First-principles data

MgGa₂Se₃Te (No. 1)
functional: r²SCAN
remark: without LO-TO splitting
highest zone-center phonon: 278 cm⁻¹

VMoCu₂Al₂ (No. 99)
functional: OFR2
calculated band gap: 0.00 eV

ZrTi₂Se₆ (No. 148), +4.5% biaxial strain parallel to (0001)
functional: DFT-LDA
density of states within about 0.2 eV of the Fermi level: 0.431 states/eV per atom

La2ScInN4 (P4/mmm), on the lattice of Y2ScInN4
functional: r²SCAN
density of states within about 0.2 eV of the Fermi level: 0.166 states/eV per atom